r2SCAN meta-GGA gives In₂N₃Ti₅ (R-3m, No. 166) a superconducting energy gap of 0.47 meV, a relative spread of the superconducting gap of 110 %, a London length λL of 85 nm, a ξ of 81 nm, a renormalized Sommerfeld coefficient γ0(1 + λep) of 20 mJ/(K² mol of formula units) and a N(EF) for both spins of 0.55 per eV per atom.
HSE06 hybrid DFT gives Ba₃O₉VZr₂ (C2/m, No. 12) a clamped-ion dielectric permittivity ε(∞) of 4.70, a RI of 2.17, an optical anisotropy Δn of 0.045, a sub-bandgap reflectance of 0.136 and an electronic polarizability αe of 27.6 Å³ per formula unit.